Calculated properties

Sr2TiHfO6 (Amm2), +1% (001) biaxial strain / PBE / distance from strontium to the furthest atom in its first coordination sphere 3.110 Å / out-of-plane strain normal to (001) -0.725 %
SrGa2As2 (P21/c), -3% biaxial strain in the (001) plane / PBEsol / distance from strontium to the furthest atom in its first coordination sphere 3.922 Å / out-of-plane strain normal to (001) 2.619 %
BaSrZrHfO6 (Pmmm), P = 10 GPa / PBEsol / distance from strontium to the furthest atom in its first coordination sphere 2.881 Å / relative volume change -5.134 %
BaSrTi2O6 (Amm2) / PBEsol / distance from strontium to the furthest atom in its first coordination sphere 2.911 Å
Sr3ZrHfTiO9 (Amm2), at 3 GPa / r2SCAN / distance from strontium to the furthest atom in its first coordination sphere 2.956 Å / relative volume change -1.648 %
BaSrZr2O6 (Pmm2), under uniaxial strain of -0.5% in the [010] direction / PBEsol / distance from strontium to the furthest atom in its first coordination sphere 3.193 Å / average transverse strain 0.118 %
Sr2Cu2SiGe (Pmm2), +2% biaxial strain in the (001) plane / PBEsol / distance from strontium to the furthest atom in its first coordination sphere 3.384 Å / out-of-plane strain normal to (001) -1.821 %
BaSrAl8 (Cmmm) / PBE / distance from strontium to the furthest atom in its first coordination sphere 3.612 Å
SrHfBi2Sb2 (Aem2), +3% (100) biaxial strain / PBEsol / distance from strontium to the furthest atom in its first coordination sphere 3.538 Å / out-of-plane strain normal to (100) -2.851 %
Sr2ZrO4 (Pbam), -0.5% (010) biaxial strain / PBE / distance from strontium to the furthest atom in its first coordination sphere 3.022 Å / out-of-plane strain normal to (010) 0.536 %
Ba2SrHfTi2O9 (Cmmm), +1% (001) biaxial strain / r2SCAN / distance from strontium to the furthest atom in its first coordination sphere 2.877 Å / out-of-plane strain normal to (001) -0.594 %
KSrVO4 (Pnma), +1.5% (100) biaxial strain / PBE / distance from strontium to the furthest atom in its first coordination sphere 2.742 Å / out-of-plane strain normal to (100) -0.762 %
Sr2ZrTiO6 (Amm2) / PBEsol / distance from strontium to the furthest atom in its first coordination sphere 3.182 Å
SrZn2N2 (P2/m), under uniaxial strain of +1.6% in the [100] direction / r2SCAN / distance from strontium to the furthest atom in its first coordination sphere 3.453 Å / average transverse strain -0.434 %
Sr2Zr2OSe5 (Amm2) / PBE / distance from strontium to the furthest atom in its first coordination sphere 3.783 Å
SrPSe3 (P21/c), +0.75% (001) biaxial strain / PBE / distance from strontium to the furthest atom in its first coordination sphere 3.375 Å / out-of-plane strain normal to (001) -0.707 %
SrTiO3 (Amm2), -1% (010) biaxial strain / PBE / distance from strontium to the furthest atom in its first coordination sphere 2.882 Å / out-of-plane strain normal to (010) 0.529 %
BaSrHf2O6 (Pmm2) / PBE / distance from strontium to the furthest atom in its first coordination sphere 2.967 Å
Sr2OI2 (Ibam), -0.5% (100) biaxial strain / PBE / distance from strontium to the furthest atom in its first coordination sphere 2.394 Å / out-of-plane strain normal to (100) 0.950 %
Sr2BiTaO6 (Pmm2), P = 6 GPa / PBEsol / distance from strontium to the furthest atom in its first coordination sphere 3.043 Å / relative volume change -7.729 %
SrPbCuO3 (Imm2), P = 10 GPa / PBEsol / distance from strontium to the furthest atom in its first coordination sphere 2.561 Å / relative volume change -7.611 %
SrInGe (Pnma), +2% uniaxial strain along [100] / PBEsol / distance from strontium to the furthest atom in its first coordination sphere 3.771 Å / average transverse strain -0.383 %
SrHfCu8Ge2 (Cmmm), -2.4% (010) biaxial strain / PBEsol / distance from strontium to the furthest atom in its first coordination sphere 2.914 Å / out-of-plane strain normal to (010) 2.102 %
Ba2SrTi3O9 (Cmmm), +1% biaxial strain in the (001) plane / PBEsol / distance from strontium to the furthest atom in its first coordination sphere 2.819 Å / out-of-plane strain normal to (001) -0.647 %
BaSr2Ru3O9 (Cmmm), -3% biaxial strain in the (100) plane / PBE / distance from strontium to the furthest atom in its first coordination sphere 2.894 Å / out-of-plane strain normal to (100) 2.614 %
CrB-type SrSi, +1.2% (100) biaxial strain / PBE / distance from strontium to the furthest atom in its first coordination sphere 4.096 Å / out-of-plane strain normal to (100) -0.738 %
CsRbSr2Cl6 (Amm2), +0.5% (001) biaxial strain / r2SCAN / distance from strontium to the furthest atom in its first coordination sphere 2.926 Å / out-of-plane strain normal to (001) -0.814 %
Sr6Ru2ZnO12 (C2/m), +2.4% biaxial strain in the (001) plane / PBEsol / distance from strontium to the furthest atom in its first coordination sphere 2.958 Å / out-of-plane strain normal to (001) -1.774 %
Sr2SbVO6 (Pm), under uniaxial strain of -1% in the [100] direction / PBE / distance from strontium to the furthest atom in its first coordination sphere 2.856 Å / average transverse strain 0.379 %
Sr2RuNbO6 (C2/m), -0.8% (001) biaxial strain / PBEsol / distance from strontium to the furthest atom in its first coordination sphere 3.062 Å / out-of-plane strain normal to (001) 0.844 %
SrPbTi2O6 (Pmm2), -1.5% (010) biaxial strain / PBEsol / distance from strontium to the furthest atom in its first coordination sphere 2.873 Å / out-of-plane strain normal to (010) 0.997 %
SrRuO3 (Imma), -1.5% (001) biaxial strain / PBEsol / distance from strontium to the furthest atom in its first coordination sphere 2.536 Å / out-of-plane strain normal to (001) 1.329 %